Simulation summary

Formula & Symmetry & Case & Functional & Remark & Result & experiment \\
\hline
NaLiS3 & Cmc21 & - & DFT (PBE) & doubtful & conduction-band effective mass 0.43 m_e & - \\
AlCoO$_{3}$ & R$\bar{3}$, No. 148 & - & PET-OMat-S (machine-learned potential) & - & mean atomic volume 8.7 Å³ per atom & - \\
CdSn$_{2}$Te$_{3}$ & P$\bar{3}$m1, No. 164 & neutral $\mathrm{Cd_{i}}$ defect, 24-atom simulation cell & DFT (r2SCAN) & - & maximum host-atom displacement 1.280 Å & - \\
(001) B$_{12}$Y surface & Fm$\bar{3}$m, No. 225 & 7.5 Å thick layer & PET-OMat-S (machine-learned potential) & - & surface formation energy 3.34 J/m2 & - \\
(11$\bar{2}$0) Cd$_{3}$S$_{2}$Se surface & P$\bar{3}$m1, No. 164 & 7.7 Å thick layer & DFT (PBEsol) & - & electron affinity 4.95 eV & - \\
Ba2TiSnO6 & Amm2 & neutral O vacancy (next to 1 Ti), 30-atom cell, from the pure elements & MACE-MPA-0 (machine-learned potential) & - & formation energy 4.13 eV & - \\
AlGaInP$_{3}$ & P3m1, No. 156 & $\mathrm{Pb_{In}}$ defect, 1/4 substitution & DFT (PBEsol) & - & a 3.962 Å; unit cell dimension c 9.829 Å; ⟨d$_{NN}$⟩ (dopant site, 4-fold coordination) 2.646 Å; ΔV$_{atom}$/V$_{atom}$ 1.647 % & - \\
(11$\bar{2}$0) In$_{2}$NP surface & P3m1, No. 156 & 5.7 Å thick layer & PET-OMAD-S (machine-learned potential) & - & surface formation energy 0.65 J/m2 & - \\
Ni & - & $\mathrm{Cu_{Ni}}$ defect, 1/27 substitution & DFT (PBE) & - & a 3.522 Å; ⟨d$_{NN}$⟩ (dopant site, 12-fold coordination) 2.500 Å; ΔV$_{atom}$/V$_{atom}$ 0.276 % & - \\
(11$\bar{2}$0) AlBSb$_{2}$ surface & R3m, No. 160 & 8.0 Å thick layer & WC & doubtful: it includes the strain energy of another functional's geometry & surface formation energy 0.52 J/m2 & - \\
C$_{2}$SiTa & P3m1, No. 156 & $\mathrm{N_{C}}$ defect (next to 3 Si and 1 Ta), +4.5% biaxial strain in the (0001) plane (indexed on the ordered cell), 5.56% N doping & DFT (PBE) & - & a 3.365 Å; unit cell dimension c 5.415 Å; ⟨d$_{NN}$⟩ (dopant site, 4-fold coordination) 2.077 Å; ΔV$_{atom}$/V$_{atom}$ 0.258 % & - \\
(10$\bar{1}$0) AlGa$_{2}$In$_{3}$N$_{6}$ surface & P31m, No. 157 & 10.1 Å thick layer & DFT (r2SCAN) & - & valence band maximum below the vacuum level 5.56 eV & - \\
(100) ordered Sn$_{0.5}$Ge$_{0.5}$O$_{2}$ surface & Cmmm, No. 65 & 16.3 Å thick layer & DFT (PBE) & - & electron affinity 7.28 eV & - \\
BiSbSnTe$_{4}$ & - & sheet & DFT (PBE) & doubtful: it includes the strain energy of another functional's geometry & formation enthalpy -0.18 eV per atom & - \\
In2AlPAs2 & P3m1 & Sn substituting for In (next to 1 As and 3 P), 1 in 8 & PBEsol0 & - & calculated maximum gap around the Fermi energy 0.613 eV; calculated occupied-unoccupied gap 0.000 eV & - \\
S$_{4}$SnZr & Imma, No. 74 & - & DFT (r2SCAN) & - & conduction-band effective mass 0.27 m_e & - \\
AlSb & P3m1, No. 156 & neutral $\mathrm{Al_{Sb}}$ defect, 36-atom supercell at +1% (0001) epitaxial strain & HSEsol & - & calculated occupied-unoccupied gap 0.133 eV; maximum spin magnetic moment on a single atom 0.122 μB & - \\
S$_{4}$TaW & Pm, No. 6 & sheet, number of layers: 2 & r2SCAN+D3(BJ) & - & vacuum work function 6.00 eV & - \\
wurtzite GeC & P63mc & - & PBE+D3(BJ) & - & calculated maximum gap around the Fermi energy 2.354 eV; calculated occupied-unoccupied gap 2.354 eV & - \\
ordered In$_{0.25}$Al$_{0.75}$As & R3m, No. 160 & neutral $\mathrm{V_{In}}$ defect, 32-atom simulation cell & DFT (LDA) & doubtful: the moment doesn't fit the electron count, so bands are partly filled on this k-mesh & cell spin magnetic moment 0.587 μB; maximum spin magnetic moment on a single atom 0.137 μB & - \\
C$_{7}$Si$_{6}$Sn & R3m, No. 160 & $\mathrm{B_{C}}$ defect (site 2 of 7), 4.76% B substitution & DFT (r2SCAN) & doubtful & cell spin magnetic moment 0.120 μB; maximum spin magnetic moment on a single atom 0.024 μB & - \\
GaSb & P3m1, No. 156 & neutral $\mathrm{V_{Ga}}$ defect, 36-atom simulation cell & DFT (PBEsol) & - & avg. 1NN radial relaxation around the defect (+ outward, − inward) -0.316 Å; maximum host-atom displacement 0.424 Å & - \\
(100) C$_{2}$MoTa surface & Imm2, No. 44 & 8.8 Å thick layer & DFT (r2SCAN) & - & vacuum work function 4.02 eV & - \\
CdMg$_{4}$O$_{6}$Zn & P2/m, No. 10 & - & DFT (r2SCAN) & - & a 5.277 Å; b 3.037 Å; unit cell dimension c 7.509 Å & - \\
O$_{3}$W & P4/mmm, No. 123 & neutral $\mathrm{V_{W}}$ defect, O-rich chemical potentials, 32 atoms per supercell, biaxial ε$_{∥}$ = +2% in (001) & DFT (PBEsol) & - & formation energy 9.34 eV & - \\
B$_{2}$LuRh$_{3}$ & P6/mmm, No. 191 & - & DFT (r2SCAN) & - & electronic DOS in a window of about ±0.4 eV centered on the Fermi energy 0.350 states/eV per atom & - \\
(10$\bar{1}$0) Co$_{2}$NiSi$_{6}$ surface & P$\bar{3}$m1, No. 164 & 6.5 Å thick layer & DFT (PBE) & - & vacuum work function 4.80 eV & - \\
SSbScTe$_{2}$ & R3m, No. 160 & sheet, number of layers: 2 & LDA (VWN) & - & calculated electronic band gap 0.00 eV & - \\
(111) fluorite CaF$_{2}$ surface & - & 9.2 Å thick layer & HSE06@PBE & - & calculated electronic band gap 8.85 eV & bulk CaF2 (fluorite, Fm-3m): band gap = 12.0 eV \\
Al$_{2}$H$_{8}$Mg & P$\bar{3}$m1, No. 164 & sheet, 1 monolayer & DFT (LDA) & - & valence band maximum below the vacuum level 7.71 eV & - \\
(11$\bar{2}$0) AlGaO$_{3}$ surface & R$\bar{3}$, No. 148 & 9.9 Å thick layer & MACE-MPA-0 (machine-learned potential) & - & surface formation energy 1.56 J/m2 & - \\
HfTi2N3 & I4/mmm & - & DFT (PBE) & without LO-TO splitting & maximum zone-center phonon frequency (no LO-TO splitting) 597 cm⁻¹ & - \\